According to PBEsol, a nitrogen-for-carbon substitution (NC) in ordered Sn0.5Si0.5C (P-4m2, tetragonal) (12.5% N substitution) has a calculated widest gap in the density of states around E_F of 0.267 eV and a calculated occupied-unoccupied gap of 0.000 eV.